Formula, Space group, Theory, Interband ε2 (3 eV), Interband ε2 (5 eV)
Ag5SbZn, P4/mmm, r2SCAN, 6.0, 4.4